First-principles data

formula, theory, valence offset (film less substrate) [eV], conduction offset (film less substrate) [eV]
monoclinic Y2SiO5(10-1)/monoclinic TaON(11-1) junction, r2SCAN+rVV10 with HSE06 band edges, -2.07, 1.41
cubic CaF2(110)/cubic K3AuO(110) junction, r2SCAN+rVV10 with HSE06 band edges, -4.48, 3.60
"hexagonal Li3N(10-10)/cubic GaAs(111)A junction, lattice match 3", r2SCAN+rVV10 with HSE06 band edges, -1.49, -0.786
P63/m Ba4Ta2O9(10-12) on Pmn21 AgCu2PS4(110), r2SCAN+rVV10 with HSE06 band edges, -0.755, 2.35
hexagonal CaAgP(10-10)/rhombohedral Al2O3(0001) junction, r2SCAN+rVV10 with HSE06 band edges, 5.07, -2.99
P-4m2 InGaSb2(001) [zincblende (100)] on C2/m As2Te3(201), r2SCAN+rVV10 with HSE06 band edges, 0.681, 0.128
I4/mmm La2O2Te(102) on P4mm BaTiO3(100), r2SCAN+rVV10 with HSE06 band edges, 2.52, 1.85
I41/a SrWO4(112) on Pnma Ca2Si(001), r2SCAN+rVV10 with HSE06 band edges, -5.32, -0.0435
F-43m BeTe(110) on F-43m GaN(110), r2SCAN+rVV10 with HSE06 band edges, 1.72, 1.10
"cubic GaAs(110)/monoclinic Ca3WO6(001) junction, lattice match 4", r2SCAN+rVV10 with HSE06 band edges, 3.16, -0.150
P3m1 CuScS2(11-20) on Pnnm RuSb2(010), r2SCAN+rVV10 with HSE06 band edges, -0.359, 0.968
cubic CdSe(110)/cubic ZnCr2O4(110) junction, r2SCAN+rVV10 with HSE06 band edges, 0.916, -1.95